compound  symmetry  system  method  remark  result
θ-Al2O3  -  Au(i) diffusion, q = +1  CCSD(T) embedded in RPA+  this method missed its lab check  E_mig for diffusion along [0 1 0] 0.39 eV
rock-salt MgS  -  vacancy-mediated Mg self-diffusion, q = -2  RPA+ on r2SCAN's orbitals  not checked against measurements  energy barrier of the shortest elementary jump (3.68 Å) 1.20 eV
zinc-blende GaAs  -  Mo(i) diffusion, q = 0  r2SCAN  If the spin changes on the way, to 4 unpaired electrons, the barrier in r2SCAN could be as low as 1.26 eV; If the spin changes on the way, to 4 unpaired electrons, the barrier in HSE06 could be as low as 1.27 eV; If the spin changes on the way, to 2 unpaired electrons, the barrier in r2SCAN in the smaller cell could be as low as 1.69 eV  3D migration barrier 2.06 eV
bixbyite In2O3  -  In-vacancy-assisted migration of In-site Ca, q = -4  RPA+ on r2SCAN's orbitals  The guest and the vacancy have formal charges of one sign, so they may repel, and be kept together only by the definition; this method missed its lab check  3D migration barrier 2.14 eV
3C-SiC  -  Ta(i) diffusion, q = +4, unpaired electrons: 1  CCSD(T) embedded in RPA+  this method missed its lab check  3D migration barrier 2.39 eV
rutile GeO2  -  F(i) diffusion, q = -1  RPA+ on HSE06's orbitals  this method missed its lab check  E_mig for diffusion along [0 0 1] 0.07 eV
wurtzite GaN  -  Ru(i) diffusion, q = +2  r2SCAN  At the highest saddle the closed shell isn't the lowest electronic state; If the spin changes on the way, to 2 unpaired electrons, the barrier in r2SCAN could be as low as 2.25 eV; If the spin changes on the way, to 2 unpaired electrons, the barrier in HSE06 could be as low as 2.46 eV  migration barrier in the (0 0 1) plane 2.56 eV; upper limit of the migration energy for three-dimensional diffusion 3.00 eV
orthorhombic YF3  -  Br(i) diffusion, q = +1  HSE06  -  migration barrier height along [0 1 0] 1.04 eV
GaP  -  Ta migration by the interstitial mechanism, zinc-blende, charge 0, unpaired electrons: 1  RPA+ on r2SCAN's orbitals  The search reached its limit of time before it had tried every likely hop, so a lower path is likelier than usual; If the spin changes on the way, to 3 unpaired electrons, the barrier in r2SCAN could be as low as 1.66 eV; If the spin changes on the way, to 3 unpaired electrons, the barrier in HSE06 could be as low as 1.70 eV  3D migration barrier 2.27 eV
HfO2  -  Cr migration by the interstitial mechanism, polar orthorhombic, charge 0, unpaired electrons: 2  r2SCAN  If the spin changes on the way, to 4 unpaired electrons, the barrier in r2SCAN could be as low as 1.75 eV; If the spin changes on the way, to 4 unpaired electrons, the barrier in HSE06 could be as low as 1.60 eV; this method missed its lab check  E_mig for diffusion along [0 0 1] 2.30 eV
Zr2InTe4  P2/m, no. 10  vacancy-mediated Te self-diffusion, path: the easiest  r2SCAN+rVV10 on a learned potential's paths  -  diffusion energy barrier 1.09 eV
ZnS  -  In migration by the interstitial mechanism, zinc-blende, charge +3  r2SCAN  In r2SCAN a form with the displaced host atom further from the guest, or the host further rearranged, lies up to 0.3 eV below the lowest compact form; this method missed its lab check  3D migration barrier 1.56 eV